Calculated properties

When the (101) surface of CoPd2Pt (P4mm) (ending in Co over Pt and, on the other side, ending in Pd over Pd and Pt) is calculated with r2SCAN, the mean surface energy is 1.82 J/m² and the mean tensile surface stress averaged over directions is 1.6 N/m. When trigonal Mg2IBr3 (P-3m1, no. 164) is calculated with r2SCAN+rVV10, the exfoliation energy is 11.0 meV/Å², the exfoliation energy is 48 meV/atom, the layer ionisation energy is 7.27 eV and the layer electron affinity is 2.03 eV. We ran r2SCAN on the complex formed by substitutional Mg on the In site and substitutional Mg on the In site in bixbyite In2O3 (Ia-3, no. 206) and found that its transition level above valence band (0/-2) is 0.86 eV. Measurements on ZnO (P63mc) find a defect level below the conduction band of 46.1 meV (for H, donor, photoluminescence). We ran r2SCAN with HSE06 band edges on H on O's site in wurtzite ZnO (P63mc) (remark: further charges may be stable) and found that its transition level below conduction band (+1/0) is 0.03 eV. We ran r2SCAN+rVV10 on a random alloy of Hg0.255Mg0.745S (F-43m) and found that its mixing energy is 3.5 meV/atom, its interaction parameter is 0.037 eV per shared site, its density is 3.62 g/cm³ and its volume above Vegard's law is -0.2 %. When a Te antisite on the Sb site in monoclinic Sb2Te3 (C2/m, no. 12) (Wyck. 4i, x/a = 0.24, y/b = 0, z/c = 0.68) is calculated with r2SCAN+rVV10 with HSE06 band edges, the transition level above valence band (+1/-1) is 0.37 eV and the transition level below conduction band (+1/-1) is 0.15 eV. When Cl vacancy in NbSeCl3 (P2/c) (site 4g at 0.36 0.29 0.07, in the growth that favours it most) is calculated with r2SCAN+rVV10 with HSE06 band edges, the formation energy with Fermi level at valence band top (charge +1) is 0.79 eV, the formation energy with Fermi level at valence band top (charge 0) is 1.54 eV and the formation energy with Fermi level at valence band top (charge -1) is 4.33 eV. We ran r2SCAN on the hexagonal Al2CuAgO4 (0001) surface (P-6m2, no. 187) (a half-occupied layer of Ag termination above O) and found that its outer atoms move out from slab middle (Ag) is -0.39 Å. When the (100) surface of TiFeRhAl (F-43m) (ending in FeRh over TiAl) is calculated with r2SCAN, the work function is 4.0 eV. We ran r2SCAN on the hexagonal CrB2 (10-10) surface (P63/mmc, no. 194) (B (out of Cr2B3) termination above a half-occupied layer of B, Cr2B2 (out of Cr2B3) and Cr2B3) and found that its outer atoms move out from slab middle (B) is -0.19 Å. When As vacancy in BeSiAsP (I212121) is calculated with r2SCAN with HSE06 band edges, the transition level above valence band (+1/0) is 0.84 eV, the transition level below conduction band (+1/0) is 0.68 eV, the transition level above valence band (0/-1) is 1.42 eV and the transition level below conduction band (0/-1) is 0.11 eV. When the monoclinic MoMnSr2O6 (10-1) surface (O termination above O and O, from the bulk band edges) is calculated with r2SCAN+U, the electron affinity is 3.8 eV. When Ti on Hf's site next to interstitial H in monoclinic HfO2 (P21/c) is calculated with r2SCAN, the metastable transition level above valence band (0/-1) is 3.53 eV and the metastable transition level above valence band (-1/-2) is 3.62 eV. When the monoclinic V2CoS4 (100) surface (C2/m, no. 12) (a half-occupied layer of Co termination above S) is calculated with r2SCAN, the surface energy is 0.8 J/m2. We ran r2SCAN on the orthorhombic CuZr4O2 (001) surface (Cmcm, no. 63) (a half-occupied layer of Zr termination above O) and found that its work function is 3.2 eV. We ran r2SCAN+rVV10 on triclinic AsTeSe2 (P1, no. 1) and found that its shortest contact between layers is 3.47 Å.